Formula & Space group & Method & Result \\
\hline
CaB3O5(OH) & Pna21 & r²SCAN & electron effective mass along the c axis 0.65 m0; b-axis electron effective mass 0.66 m0; m_e*[100] 0.72 m0 \\
Ca2Sb2O5 & Pnma & r²SCAN & electron effective mass along the c axis 0.23 m0; b-axis electron effective mass 0.98 m0; m_e*[100] 6.5 m0 \\
C16H15NO3S & P-1 & r2SCAN+rVV10 & m_e* (6° from [100]) 9.3 m0; conduction-band effective mass at 13° from [01−1] 30 m0 \\
AgGeF5 & C2/c & r²SCAN & electron effective mass along [101] 0.52 m0; conduction-band effective mass normal to that direction 0.54 m0 \\
C8H6CrO3 & P21/c & r2SCAN+rVV10 & electron effective mass along [101] 7.2 m0; b-axis electron effective mass 9.7 m0 \\
KLi2BO3 & Pnma & r²SCAN & m_e*[100] 0.52 m0; b-axis electron effective mass 0.60 m0; electron effective mass along the c axis 0.65 m0 \\
La5MgIr3O16 & P-1 & r²SCAN & electron effective mass along [1−10] 11 m0; electron effective mass m_e* at 20° from c 35 m0 \\
MgCoSi2O6 & C2/c & r2SCAN+U & electron effective mass along the c axis 37 m0 \\
TlCaVS4 & P21/m & r2SCAN+rVV10 & b-axis electron effective mass 0.83 m0; m_e* (15° from [100]) 1.5 m0; electron effective mass m_e* at 15° from the (001) normal 5.9 m0 \\
HgGa2Cl8 & C2/m & r2SCAN+rVV10 & m_e* (7° from [100]) 0.71 m0; b-axis electron effective mass 1.2 m0; electron effective mass m_e* at 7° from the (001) normal 1.2 m0 \\
NaSn(CO3)(PO4) & P21/m & r²SCAN & b-axis electron effective mass 0.52 m0; conduction-band effective mass at 7° from [101] 0.82 m0; electron eff. mass (21° off the (100) normal) 0.86 m0 \\
ZnMnTi(PO4)3 & Cc & r2SCAN+U & electron eff. mass (3° off the (100) normal) 0.94 m0; b-axis electron effective mass 7.1 m0; electron effective mass m_e* at 3° from c 9.3 m0 \\
C15H13NiS4 & P-1 & r2SCAN+rVV10 & b-axis electron effective mass 23 m0 \\
C16H17NO & P21 & r2SCAN+rVV10 & electron effective mass m_e* at 10° from the (001) normal 4.4 m0; m_e* (10° from [100]) 7.5 m0; b-axis electron effective mass 8.1 m0 \\
C2H6N8O4 & P-1 & r2SCAN+rVV10 & m_e* (3° from [100]) 5.3 m0; conduction-band effective mass at 14° to the b direction 5.7 m0; electron effective mass m_e* at 6° from the (001) normal 44 m0 \\
MnNbO3F & P21/m & r2SCAN+U & b-axis electron effective mass 1.1 m0; conduction-band effective mass at 15° from [10−1] 46 m0 \\